Computed values

- β-zinc molybdate(110) slab, t_film = 7.2 Å: HISS calculated smallest direct gap 4.935 eV [measured: bulk ZnMoO4 (wolframite, P2/c): band gap 3.22 eV]
- Hf4ZrSe10 (C2/m), sheet, 2 layers: PET-OMAD-S+D3(BJ) (machine-learned potential) cleavage energy 0.76 J/m²
- ilmenite-type lithium niobate, Ta replacing Li (Ta(Li)), 1 of 8 replaced: M05-2X calculated gap between filled and empty levels 4.014 eV
- Mg4ZrZn5(110) slab (P4/mmm, #123), t_film = 9.1 Å: r2SCAN mean distance to the nearest neighbour 2.798 Å, distance between the film's outermost nuclei 7.545 Å, shortest distance between two atoms 2.773 Å
- monazite-type strontium selenate: HSE12s calculated band gap 6.53 eV
- silver orthosilicate (Ag4SiO4) (P42/n, #86), Cr replacing Si (Cr(Si)), 1 of 4 replaced: r2SCAN lattice constant a 7.467 Å, lattice constant c 4.730 Å, mean distance from the doped site to its 4 nearest neighbours 1.767 Å, change in volume per atom 0.796 %
- YNi2Cu4(101) slab (I4/mmm, #139), t_film = 11.3 Å: HSE12s+SOC density of states within about 0.2 eV of the Fermi level 0.371 states/eV per atom
- Si8C7Ge (F-43m, #216), neutral antisite C on the Si sublattice (C(Si)) (4-fold site), 64-atom supercell, referenced to the pure elements: r2SCAN+rVV10 defect formation energy 5.32 eV
- Au2Zn3(0001) slab (P-3m1, #164), t_film = 10.6 Å: r2SCAN surface energy 1.03 J/m²
- SnAs, (100) film, about 8 Å thick, with Ga for the outermost Sn: HSE06 calculated band gap 0.00 eV
- anti-CdI2-type tantalum hemicarbide, Ru replacing Ta (Ru(Ta)), 1 of 18 replaced: r2SCAN+SOC density of states within about 0.4 eV of the Fermi level 0.304 states/eV per atom
- Zr2PtGeSi (C2/m): r2SCAN+rVV10 calculated band gap 0.00 eV